First-principles data

Ti5Ta5Si6 (Amm2, no. 38), neutral tantalum vacancy defect (VTa) (next to 5 Si, 4 Ta and 6 Ti), supercell size: 32 atoms, reference: pure elements
functional: PBEsol
formation energy: 3.09 eV

NbTi2Si2C5 (P3m1, no. 156), neutral niobium self-interstitial (Nb_i), supercell size: 30 atoms, reference: pure elements
functional: PBEsol
remark: doubtful: the cells may differ in a second way, such as a distortion that only some of them made, so their differences needn't come from the stated change
formation energy: -2.32 eV

HfFePd6 (P4/mmm, no. 123), neutral palladium vacancy defect (VPd) (next to 4 Hf and 8 Pd), supercell size: 32 atoms, reference: pure elements
functional: PBEsol
formation energy: 2.05 eV

Ti5CuSb2 (C2/c, no. 15), neutral antimony antisite on the copper site (SbCu), supercell size: 32 atoms, reference: pure elements
functional: SOGGA
remark: doubtful: it includes the strain energy of another functional's geometry
formation energy: -1.88 eV

SrAg2Te2 (P-3m1, no. 164), neutral tellurium vacancy defect (VTe), supercell size: 45 atoms, reference: pure elements
functional: PET-MAD-S 1.6 (machine-learned potential)
formation energy: 2.75 eV

VMoPt4Si6 (Pm, no. 6), neutral interstitial nitrogen atom (N_i), supercell size: 24 atoms, reference: pure elements
functional: HSE06
remark: doubtful: it includes the strain energy of another functional's geometry
formation energy: 1.39 eV

HfWTi2O8 (Cmmm, no. 65), neutral hafnium antisite on the titanium site (HfTi), supercell size: 24 atoms, reference: pure elements
functional: PBEsol
formation energy: -0.73 eV

Ga2SbBi (P-4m2, no. 115), neutral bismuth vacancy defect (VBi), supercell size: 32 atoms, reference: pure elements
functional: r²SCAN+D3(BJ)
remark: doubtful: it includes the strain energy of another functional's geometry
formation energy: 2.60 eV